Calculated properties

Q: What does r2SCAN give for Hf5Zn3 [#123] ((001) biaxial strain, ε_∥ = -3%, ε_⊥ = 0)?
A: The ⟨σ_∥⟩ (tension positive) is -8.956 GPa.